Crystal	Space group	System	Functional	Remark	Result	observed
IrRh$_{2}$Si$_{2}$	#12	-	vdW-DF3-opt2	-	cell volume per atom 14.1 A^3/atom	-
GaB$_{2}$N$_{2}$P	#119	-	r2SCAN meta-GGA	doubtful	electron effective mass m* 0.47 m_0	-
Zn$_{2}$In$_{2}$O$_{5}$	#160	-	HSE06 hybrid DFT	-	calculated E$_{g}$ (direct) 2.469 eV	-
Lu4C2SSe	P-6m2	-	r2SCAN meta-GGA	-	calculated E$_{g}$ 0.00 eV	-
AgPd	P3m1	-	r2SCAN meta-GGA	-	electron-phonon resistivity at 300 K 5.7 micro-ohm cm	-
TiRhAg$_{2}$	#139	-	r2SCAN meta-GGA	without LO-TO splitting	highest phonon wavenumber at q = 0 (without LO–TO splitting) 228 cm⁻¹	-
Cs$_{2}$SrSn$_{2}$Se$_{2}$S$_{2}$	#12	-	TASK	-	hole effective mass m$_{h}$* harmonically averaged over directions 1.236 m_0	-
Cd$_{2}$HgS$_{2}$Te	#156	-	DFT (PBEsol)	doubtful: two programs disagree under PBEsol	mean phonon thermal conductivity κ$_{ph}$ at a temperature of 300 K 1.834 W/(m K); in-plane (⊥ c) lattice thermal conductivity at room temperature 2.099 W/(m K); lattice thermal conductivity parallel to c (300 K) 1.306 W/(m K); mean κ$_{lat}$ of the monoisotopic crystal at room temperature 1.850 W/(m K)	-
CoNi$_{2}$Ga	#123	-3% axial strain in the [001] direction	HSE06 hybrid DFT	doubtful; without LO-TO splitting	highest phonon wavenumber at q = 0 (without LO–TO splitting) 266 cm⁻¹	-
VCo$_{3}$Al$_{2}$	#123	-	PET-OMat-S (machine-learned potential)	without LO-TO splitting	highest phonon wavenumber at q = 0 (without LO–TO splitting) 359 cm⁻¹	-
YHfPt4Si2	P-6m2	-	DFT (PBEsol)	-	cell volume per atom 16.9 A^3/atom	-
BaAgSb	P-6m2	-	PET-OMAD-S (machine-learned potential)	without LO-TO splitting	highest phonon wavenumber at q = 0 (without LO–TO splitting) 153 cm⁻¹	-
K$_{2}$CsOBr	#123	-	MACE-MPA-0 (machine-learned potential)	without LO-TO splitting	highest phonon wavenumber at q = 0 (without LO–TO splitting) 210 cm⁻¹	-
Ti$_{2}$CS	#160	-	DFT (PBEsol)	doubtful	ρ$_{ph}$(300 K) in the ab plane 18.93 micro-ohm cm; c-axis resistivity due to electron-phonon scattering at room temperature 33.03 micro-ohm cm; total EPC strength λ 0.058; electron mean free path at room temperature 32.79 nm	Ti2CS (211 MAX phase, P63/mmc): resistivity 52 μΩ cm (300 K)
Be4CdTe5	I-4m2	-	r2SCAN meta-GGA	-	bulk modulus K 55 GPa	-
IrPdO4	Cmmm	+1.5% biaxial strain in the (001) plane	DFT (PBEsol)	-	net magnetization 0.11 μB per atom	-